* Ti2RhIr (Cmcm): r²SCAN mean Bader basin volume (Ti) 9.3 Å³, mean Bader basin volume (Rh) 19.2 Å³, mean Bader basin volume (Ir) 23.2 Å³